{"compound": "CdSr2Sb2", "space_group": "Cmc21, no. 36", "method": "MACE-MPA-0 (machine-learned potential)", "volume per atom [Å3/atom]": 33.8}
{"compound": "Ni5Co (11-20)", "space_group": "P-6m2, no. 187", "system": "thickness t = 4.9 Å", "method": "HSE06", "remark": "doubtful: the run may have ended in a false, metastable or unconverged electronic or spin state", "D(E) averaged from about 0.2 eV below to about 0.2 eV above E_F [states/eV per atom]": 0.245, "spin polarisation near the Fermi level [%]": -0.19, "maximum site-projected spin moment [Bohr magnetons]": 2.173}
{"compound": "Sn2NiCa2", "space_group": "C2/m, no. 12", "method": "r²SCAN", "a-axis length [Å]": 11.14, "lattice constant b [Å]": 4.546, "c lattice constant [Å]": 10.99}
{"compound": "Ti8N4O", "space_group": "P-4m2, no. 115", "system": "neutral N vacancy defect (site 1 of 3), 26 atoms/cell", "method": "TM", "D(E) averaged from about 0.4 eV below to about 0.4 eV above E_F [states/eV per atom]": 0.640}
{"compound": "Sn4AuIr (101)", "space_group": "P4/mmm, no. 123", "system": "thickness t = 3.8 Å", "method": "HISS", "remark": "doubtful", "D(E) averaged from about 0.2 eV below to about 0.2 eV above E_F [states/eV per atom]": 0.599}
{"compound": "Ni4PtHf", "space_group": "F-43m, no. 216", "system": "Co substitutional on Pt, 1 of 4 replaced", "method": "HISS", "spin polarisation near the Fermi level [%]": 2.83, "net μ_spin per cell [Bohr magnetons]": 8.499, "maximum site-projected spin moment [Bohr magnetons]": 1.840}
{"compound": "Cu4ScY5", "space_group": "P4/mmm, no. 123", "method": "PET-OMat-S (machine-learned potential)", "arithmetic mean of the Voigt and Reuss shear moduli [GPa]": 29.15, "Hill Young's modulus E_H [GPa]": 75.15, "elastic stiffness c11 [GPa]": 99.39, "elastic stiffness c12 [GPa]": 41.94, "elastic stiffness c13 [GPa]": 44.48, "elastic stiffness c33 [GPa]": 76.85}
{"compound": "Zn2BeTe3 (100)", "space_group": "Imm2, no. 44", "system": "thickness t = 6.3 Å", "method": "HSE06", "theoretical energy gap [eV]": 2.29}
{"compound": "BiSc2O2", "space_group": "I4/mmm, no. 139", "system": "P substitutional on Bi, 1 of 5 replaced", "method": "r²SCAN", "D(E) averaged from about 0.4 eV below to about 0.4 eV above E_F [states/eV per atom]": 0.129}
{"compound": "NiTiGe2 (101)", "space_group": "P4/nmm, no. 129", "system": "thickness t = 10.1 Å", "method": "r²SCAN", "work function [eV]": 4.80}
{"compound": "PbLaSbO6", "space_group": "P312, no. 149", "system": "neutral H interstitial, 27-atom cell, chemical potentials of the pure elements", "method": "SevenNet-0 (machine-learned potential)", "defect formation energy [eV]": -0.82}
{"compound": "A15 InNb3", "system": "W substitutional on In, 1 of 8 replaced", "method": "PBEsol", "substitution energy E_sub [eV]": -0.52}
{"compound": "BiLa4As2Te", "space_group": "P2/m, no. 10", "method": "LDA", "D(E) averaged from about 0.4 eV below to about 0.4 eV above E_F [states/eV per atom]": 0.313}
{"compound": "PdLa2O2 (100)", "space_group": "I4/mmm, no. 139", "system": "thickness t = 3.9 Å", "method": "HISS", "CBM depth below vacuum [eV]": 2.11}
{"compound": "cadmium(II) oxide", "system": "(101)-oriented film, thickness ≈ 10 Å, Hg substituted for the outermost Cd", "method": "HISS", "ionization energy [eV]": 7.25}
{"compound": "SnPdS", "space_group": "P213, no. 198", "system": "neutral Sn vacancy defect, 24-atom cell, chemical potentials of the pure elements", "method": "HSE06", "remark": "doubtful: it includes the strain energy of another functional's geometry", "defect formation energy [eV]": 3.16}